## Hf3PbB5 (space group R-3m)
DFT (r2SCAN) results
volume: 12.6 Å³ per atom

## CuMg$_8$Ni$_{15}$O$_{24}$ (space group Cm)
r2SCAN+U results
volume: 9.2 Å³ per atom